Calculated properties

Compound  Space group  Case  Theory  Result
orthorhombic calcium peroxide  Cmcm  +3% biaxial strain in the (001) plane, other dimensions held  HSE06+BSE  binding energy of the first direct exciton 2.675 eV
orthorhombic Hf2Co3Al  Cmmm  -  OFR2  calculated band gap Eg 0.0 eV
tetragonal V2Pt3Zn  P4/mmm  +0.75% uniaxial strain along [001]  PBEsol+DMFT  long-time d-shell moment in the paramagnet (maximum over sites) 0.399 Bohr magnetons; maximum short-time (τ = 0) d-shell moment 1.955 Bohr magnetons; m*/m_band 1.372
trigonal YAgSe2  P-3m1  -  DFT-PBEsol  electron band mass 0.42 m₀